Within HSE, the neutral C interstitial (C_i) in Ti4SbN2S in P-6m2 (pure-element reservoirs, 32-atom supercell) (remark: doubtful: it includes the strain energy of another functional's geometry) is found to have a defect formation energy of 3.55 eV.

P replacing C (PC) in Cr4GeC2As in P-6m2 (substituted fraction x = 1/8) was studied in r²SCAN, where its density of states within about 0.4 eV of the Fermi level equals 0.541 states/eV per atom, its spin polarisation near the Fermi level equals 27.11 % and its largest spin moment on one atom equals 2.487 μB.